Calculated properties

We ran LAK on r²SCAN geometries on an O atom (bonded to 1 In, 1 Ga and 2 Zn; 3.92 Å from the defect) at interstitial H (charge -1; as a hydroxyl; nearest metals Ga at 2.4 Å, Zn at 2.4 Å, Zn at 2.6 Å, Zn at 2.7 Å and Zn at 2.9 Å) in amorphous In-Ga-Zn-O (In:Ga:Zn = 2:1:2) (remark: such values missed their lab check; a learned potential made the glass; metals trap two of the electrons, and in HSE06 such forms are almost never as stable as charge +1; includes a lasting rearrangement of the glass) and found that its ¹⁷O quadrupole coupling constant (C_Q) is 1.97 MHz.